formula	symmetry	case	theory	remark	result
orthorhombic ordered Mg0.5Zn0.5O	#26	neutral O-site vacancy, Wyck. 2b, frac. coords. 0.5 0.33 0.11, O-rich environment	DFT-r2SCAN	-	energy of formation with atoms fixed at their unrelaxed positions 5.46 eV; net moment change 0.0 Bohr magnetons
hexagonal Mg2Mo3O8	#186	O self-interstitial	r²SCAN with HSE06 band edges	further charges may be stable	no. of unpaired electrons for defect charge 0 0.00; no. of unpaired electrons for defect charge -1 1; no. of unpaired electrons for defect charge -2 0.00
monoclinic Ba2LaAg5S6	#12	Eu incorporated on the La sublattice, in the growth regime where the defect forms most readily	r²SCAN with HSE06 band edges	-	ΔEf(q = 0) with the Fermi energy at the VBM 0.43 eV; ΔEf(q = -1) with the Fermi energy at the VBM 0.98 eV
reidite (ZrSiO4)	I41/a	Zr vacancy	r²SCAN with HSE06 band edges	further charges may be stable	no. of unpaired electrons for defect charge +2 0.00; no. of unpaired electrons for defect charge +1 1; no. of unpaired electrons for defect charge 0 0.00; no. of unpaired electrons for defect charge -3 1; no. of unpaired electrons for defect charge -4 0.00
monoclinic Co2Al9(111) slab	#14	Al termination above Al and 2 Al	DFT-r2SCAN	-	directionally averaged tensile surface stress 1.2 N/m
orthorhombic CdSbS2Cl	#62	Fe incorporated on the Sb sublattice	DFT-HSE06	-	(0/-1) acceptor level above the valence band 0.83 eV; (0/-1) acceptor level below the conduction band 1.58 eV
GaAl7N8	Cm	neutral N vacancy, site 4b at 0.15 0.25 0.17, N-rich	DFT-r2SCAN	-	defect formation enthalpy ΔHf 5.77 eV
AgBS2	C2/c	(11-1) surface, ending in S over B, from the bulk band edges	DFT-HSE06	-	VBM depth below vacuum 6.03 eV